First-principles data

Al2SSe2 in I41md; MACE-MPA-0 (machine-learned potential); bulk modulus: 26 GPa
TaAu4 in #87; DFT-PBEsol; bulk modulus: 198 GPa